crystal  space group  system  functional  remark  result
Nb2WSe6  C2/m  -  HSE06+D3(BJ)  -  density of states within about 0.4 eV of the Fermi energy 0.235 states/eV per atom
Ba₃Sr₃Ca₈  #2  neutral Ca monovacancy (V_Ca) (next to 2 Ba, 6 Ca and 4 Sr), 28-atom host supercell  DFT-HSE06  -  density of states within about 0.4 eV of the Fermi energy 1.065 states/eV per atom
Ta₂Co  #140  W substituting for Ta (W_Ta), site fraction 1/16  BEEF-vdW  -  density of states within about 0.4 eV of the Fermi energy 0.942 states/eV per atom
ordered CuGa₀.₅Al₁.₅  #115  neutral Al monovacancy (V_Al) (site 3 of 3), 48-atom host supercell  DFT-PBEsol  -  density of states within about 0.4 eV of the Fermi energy 0.337 states/eV per atom
Pt₂Ge  #157  Pb substituting for Pt (Pb_Pt) (11-fold site), site fraction 1/18  SCAN+rVV10  -  density of states within about 0.4 eV of the Fermi energy 0.223 states/eV per atom
TiPt5P  P4/mmm  neutral Ti vacancy, 28-atom cell  DFT-HSE06  doubtful  density of states within about 0.4 eV of the Fermi energy 0.206 states/eV per atom
Sc5CSe4  I4/m  P substituting for Se, 1 in 12  r²SCAN+SOC  -  density of states within about 0.4 eV of the Fermi energy 0.438 states/eV per atom
Y₈C₃NS₄  #166  Te substituting for S (Te_S) (site 2 of 2), site fraction 1/8  rVV10  -  density of states within about 0.4 eV of the Fermi energy 0.160 states/eV per atom
A15 Ti₃Pd  -  Pt substituting for Pd (Pt_Pd), site fraction 1/8  DFT-HSE06  -  density of states within about 0.4 eV of the Fermi energy 0.877 states/eV per atom
Ti₅Ru₆As  #71  -  DFT-PBEsol  -  density of states within about 0.4 eV of the Fermi energy 0.506 states/eV per atom; modulus of rigidity (Hill average) 118.7 GPa; Young's modulus E in the Hill approximation 305.4 GPa; ν (Hill average) 0.287; vL (polycrystal) 6.595 km/s; isotropic aggregate VS 3.605 km/s
Nb5Si3  Fmmm  V substituting for Si (10-fold site), 1 in 12  r²SCAN+SOC  -  density of states within about 0.4 eV of the Fermi energy 0.445 states/eV per atom
Nb₃Te₄  #176  Br substituting for Te (Br_Te) (6-fold site), site fraction 1/16  WC  -  density of states within about 0.4 eV of the Fermi energy 0.447 states/eV per atom
Ta₂NbV₃N₆  #174  neutral vanadium antisite on the Ta site (site 2 of 2), 36-atom host supercell  DFT-PBEsol  -  density of states within about 0.4 eV of the Fermi energy 0.300 states/eV per atom
VCo3Si5  I-4m2  Pd substituting for Co (next to 8 Si), 1 in 12  DFT-HSE06  -  density of states within about 0.4 eV of the Fermi energy 0.206 states/eV per atom
PtTiNb₂S₈  #156  neutral Nb monovacancy (V_Nb) (site 1 of 2), 36-atom host supercell  HSE06+D3(BJ)  -  density of states within about 0.4 eV of the Fermi energy 0.288 states/eV per atom
LaRhPdSi₂  #119  neutral Pd monovacancy (V_Pd), 25-atom host supercell  DFT-r2SCAN  -  density of states within about 0.4 eV of the Fermi energy 0.673 states/eV per atom
Mn₃Fe₉CoNi₂  #8  -  HSEsol  -  density of states within about 0.4 eV of the Fermi energy 0.440 states/eV per atom; near-EF spin polarization -53.83 %; largest atomic spin magnetic moment 3.403 Bohr magnetons
Ca₂MgPd₃As₄  #115  Pt substituting for Pd (Pt_Pd) (4-fold site), site fraction 1/12  DFT-r2SCAN  -  density of states within about 0.4 eV of the Fermi energy 0.347 states/eV per atom
IrAg₂Zn₅  #12  -  r²SCAN+rVV10  -  density of states within about 0.4 eV of the Fermi energy 0.278 states/eV per atom
SrCa₄Ag₂  #11  -  HSEsol  -  density of states within about 0.4 eV of the Fermi energy 0.688 states/eV per atom
Hf₃ZrC₂N₂  #12  neutral Hf monovacancy (V_Hf) (next to 3 C and 3 N), 32-atom host supercell  BLYP  -  density of states within about 0.4 eV of the Fermi energy 0.185 states/eV per atom
ZrTe3  P21/m  -  r²SCAN+D3(BJ)  -  density of states within about 0.4 eV of the Fermi energy 0.292 states/eV per atom
TaMoRu₃Pt₃  #187  Co substituting for Pt (Co_Pt), site fraction 1/9  DFT-PBEsol  -  density of states within about 0.4 eV of the Fermi energy 0.655 states/eV per atom
ZrPd₆In  #123  -  HSE12  -  density of states within about 0.4 eV of the Fermi energy 0.157 states/eV per atom